Simulation summary

amorphous GeO2 network, one triplet O2 molecule, at one cell's bottleneck, in a ring of 7 Ge and 7 O atoms, centred 2.33 Å from the nearest atom of the undisturbed glass, closest contact O to O 2.65 Å
functional: r2SCAN on r2SCAN+rVV10 geometries
remark: not checked against measurements; a learned potential made the glass; the search can miss sites where the gas takes an electron or reacts
permeation barrier (highest point on the lowest-barrier path through the glass, relative to the free gas): 0.45 eV
diffusion activation energy E_D (maximum along the most favourable pathway through the glass, measured from the most stable site): 0.53 eV